DFT results

When the decomposition of surface-bound SiH₄ to surface-bound SiH₃ and H on Mo(110) with 6.2 coadsorbed I atoms per nm² (1.12 nm² cell) is calculated with rev-vdW-DF2 (remark: this method missed its lab check on clean surfaces' barriers; the saddle is mainly another motion than the bond's breaking; the clean surface's value is doubtful; it binds differently on the clean surface), the energy of the transition state less that on the clean surface, both relative to the gas is 2.32 eV.